When cubic TlMnCl3 is calculated with BEEF-vdW, the elastic constant C33 is 47.9 GPa, the elastic constant C44 is 14.8 GPa and the elastic constant C66 is 14.8 GPa.

When CsH2PO4 [P2_1/m, #11] is calculated with BEEF-vdW, Reuss's bound, as under hydrostatic pressure, the bulk modulus is 19 GPa.